Formula; Symmetry; System; Functional; Remark; Result
TiNbSi4; F222; -; BEEF-vdW; -; N(E) within ~0.2 eV of E_F 0.269 states/eV per atom
Nb2Ru2CN; Imm2; -; LDA; -; N(E) within ~0.2 eV of E_F 0.771 states/eV per atom
MnFePtGa; F-43m; fixed MnFeNiGa cell; HSE; -; "N(E) within ~0.2 eV of E_F 0.897 states/eV per atom; spin polarization near the Fermi level -71.26 %; largest atomic spin magnetic moment 3.893 μ_B"
MgPt2In; P4/mmm; -; GGA-PBEsol; -; "N(E) within ~0.2 eV of E_F 0.236 states/eV per atom; mean Fermi velocity ⟨v_F⟩ 10.55 10⁵ m/s; G_Hill 62.09 GPa; Young's modulus E in the Hill approximation 164.6 GPa; elastic constant C11 217.2 GPa; elastic constant C12 113.9 GPa"
Ga3BNAs3; Cm; -; v2-sregTM; -; N(E) within ~0.2 eV of E_F 0.067 states/eV per atom
LaIr; P6_3/mmc; -; WC; -; "N(E) within ~0.2 eV of E_F 0.371 states/eV per atom; mean Fermi velocity ⟨v_F⟩ 4.816 10⁵ m/s"
AuGeP2; I-42d; -; HSE; -; N(E) within ~0.2 eV of E_F 0.413 states/eV per atom
Ba2CuIn; Fm-3m; -; GGA-PBEsol; -; "N(E) within ~0.2 eV of E_F 0.857 states/eV per atom; mean Fermi velocity ⟨v_F⟩ 4.110 10⁵ m/s; G_Hill 10.81 GPa; Young's modulus E in the Hill approximation 28.59 GPa; elastic constant C11 34.88 GPa; elastic constant C12 22.88 GPa"
Hf4AgZn; P4/mmm; -; r²SCAN; -; "N(E) within ~0.2 eV of E_F 0.523 states/eV per atom; orientationally averaged unscreened plasma frequency 3.189 eV; intraband plasma frequency ω_p (E ∥ ab) 3.470 eV; Drude plasma frequency for light polarized along c 2.535 eV; ρ_0λ averaged over transport directions 20.62 10⁻¹⁶ Ω m²; basal-plane resistivity scaling figure of merit (ρ_0λ) 17.98 10⁻¹⁶ Ω m²"
VPtNi; P-6m2; -; GGA-PBEsol; -; "N(E) within ~0.2 eV of E_F 0.709 states/eV per atom; mean Fermi velocity ⟨v_F⟩ 4.223 10⁵ m/s"
MgY2Ni2; Immm; at 1.5 GPa; HSE; -; N(E) within ~0.2 eV of E_F 0.548 states/eV per atom
Nb3W5; P4/mmm; -; r²SCAN; -; N(E) within ~0.2 eV of E_F 0.464 states/eV per atom
cobalt monoboride; Cmcm; strained +1.12% in shear between [010] and [100]; optB88-vdW; -; "N(E) within ~0.2 eV of E_F 0.372 states/eV per atom; mean Fermi velocity ⟨v_F⟩ 3.069 10⁵ m/s; strain-induced change in total energy 0.444 meV per atom; stress in shear 1.628 GPa"
Zr2TaSe4Te2; P3m1; -; HSE06+D3(BJ); -; N(E) within ~0.2 eV of E_F 0.313 states/eV per atom
SrIr3Ga2; P6/mmm; -; GGA-PBEsol; doubtful; N(E) within ~0.2 eV of E_F 0.513 states/eV per atom
1T-tantalum diselenide; P-3m1; -; r²SCAN; -; "N(E) within ~0.2 eV of E_F 0.515 states/eV per atom; mean Fermi velocity ⟨v_F⟩ 5.247 10⁵ m/s"
LiIrIn2; Fm-3m; -; LDA (VWN); -; "N(E) within ~0.2 eV of E_F 0.365 states/eV per atom; mean Fermi velocity ⟨v_F⟩ 8.917 10⁵ m/s"
AgPt; P4/nmm; fixed RuPt cell; HSE; -; "N(E) within ~0.2 eV of E_F 0.387 states/eV per atom; mean Fermi velocity ⟨v_F⟩ 8.536 10⁵ m/s"
B2 rhodium aluminide; Pm-3m; -; GW (G₀W₀@PBEsol); -; "N(E) within ~0.2 eV of E_F 0.228 states/eV per atom; mean Fermi velocity ⟨v_F⟩ 5.802 10⁵ m/s"
VW2; I4/mmm; strained +4.5% in shear between [001] and [110]; TM; -; "N(E) within ~0.2 eV of E_F 0.466 states/eV per atom; mean Fermi velocity ⟨v_F⟩ 6.533 10⁵ m/s; strain-induced change in total energy 9.755 meV per atom; stress in shear 4.822 GPa"
HfBe2; P6/mmm; -; vdW-DF3-opt2; -; "N(E) within ~0.2 eV of E_F 0.551 states/eV per atom; mean Fermi velocity ⟨v_F⟩ 4.809 10⁵ m/s"
YCu4Al; F-43m; -; MS-B86bl; -; N(E) within ~0.2 eV of E_F 0.130 states/eV per atom
Ti4PdAg; Cmmm; -; GGA-PBEsol; -; N(E) within ~0.2 eV of E_F 0.585 states/eV per atom
tantalum diboride; R-3m; -; WC; -; "N(E) within ~0.2 eV of E_F 0.406 states/eV per atom; mean Fermi velocity ⟨v_F⟩ 5.673 10⁵ m/s"